{"compound": "CsCl-type LaHg", "system": "+3% biaxial strain parallel to (001), zero out-of-plane strain", "method": "DFT (r2SCAN)", "mean nearest-neighbor separation [Å]": 3.447, "shortest La–X distance (X in the first shell) [Å]": 3.447, "maximum first-shell bond length around lanthanum [Å]": 3.447}
{"compound": "AgPd₂Sn", "space_group": "Pmm2, orthorhombic", "method": "MACE-MPA-0 (machine-learned potential)", "remark": "without LO-TO splitting", "top zone-centre optical mode [1/cm]": 169}
{"compound": "palladium diphosphide", "space_group": "C2/c, monoclinic", "method": "DFT (LDA)", "remark": "doubtful: it includes the strain energy of another functional's geometry", "formation enthalpy [eV atom⁻¹]": -0.49}
{"compound": "SrFe₂HfO₆", "space_group": "Imm2, orthorhombic", "method": "DFT-PBEsol", "remark": "not the ground state", "magnetic moment [μ_B/atom]": 0.60}
{"compound": "MgIn₂N₂", "space_group": "R3̄m, rhombohedral", "method": "MACE-MPA-0 (machine-learned potential)", "mean atomic volume [Å^3/atom]": 15.1}
{"compound": "Fe₆CoPdNi₂", "space_group": "P4mm, tetragonal", "system": "+3% axial strain along [100] at fixed cross-section", "method": "DFT-PBEsol", "remark": "doubtful", "strain energy [meV atom⁻¹]": 7.609}
{"compound": "GeSi5", "space_group": "Imm2", "method": "GFN1-xTB (tight binding)", "mean atomic volume [Å^3/atom]": 22.4}
{"compound": "TaNbVN3", "space_group": "Amm2", "method": "DFT (r2SCAN)", "lattice parameter a [Å]": 2.814, "lattice parameter b [Å]": 2.897, "c-axis length [Å]": 14.92, "theoretical density [g cm⁻³]": 10.02, "mean nearest-neighbor separation [Å]": 2.159}
{"compound": "CoPtPdNi", "space_group": "Cmmm, orthorhombic", "system": "+1.5% axial strain along [001] at fixed cross-section", "method": "DFT-PBE", "magnetic moment [μ_B/atom]": 0.80}
{"compound": "PdNi₂", "space_group": "P3̄m1, trigonal", "method": "DFT-PBEsol", "remark": "doubtful", "magnetic moment [μ_B/atom]": 0.56}
{"compound": "AlNb2Mo3Co7", "space_group": "R3m", "method": "DFT-PBE", "near-Fermi-level density of states (DOS, window half-width ≈ 0.4 eV) [states/eV per atom]": 1.219, "spin polarization around the Fermi energy [%]": -5.68, "maximum local spin moment [μB]": 1.113}
{"compound": "In₂GaAlSb₄", "space_group": "Pm, monoclinic", "method": "DFT-PBEsol", "lattice parameter a [Å]": 6.307, "lattice parameter b [Å]": 4.476, "c-axis length [Å]": 8.963, "theoretical density [g cm⁻³]": 5.337, "mean nearest-neighbor separation [Å]": 2.693, "β (conventional cell) [°]": 90.05}
{"compound": "monoclinic silver orthovanadate", "system": "under biaxial strain of -2.25% in the (001) plane", "method": "DFT-PBEsol", "orientationally averaged effective hole mass (harmonic average) [mₑ]": 1.085, "strain energy [meV atom⁻¹]": 2.489, "mean in-plane stress σ∥ (positive = tensile) [GPa]": -1.300}
{"compound": "KCu₄As₂", "space_group": "R3̄m, rhombohedral", "system": "+3% biaxial strain parallel to (0001), zero out-of-plane strain", "method": "DFT-PBE", "mean nearest-neighbor separation [Å]": 2.632, "shortest Cu–X distance (X in the first shell) [Å]": 2.474, "maximum first-shell bond length around copper [Å]": 3.126}
{"compound": "aluminum nitride", "space_group": "P6₃/mmc, hexagonal", "system": "pressure: 3 GPa", "method": "rev-vdW-DF2", "calculated energy band gap [eV]": 1.81, "experiment": "AlN (phase not stated) at ambient pressure: band gap 6.2 eV (298 K, second group's measurement, ±0.1 eV, optical absorption)"}
{"compound": "FeCo₂Ni", "space_group": "P4/mmm, tetragonal", "system": "under biaxial strain of -0.5% in the (100) plane", "method": "EAM (force field)", "mean atomic volume [Å^3/atom]": 11.2}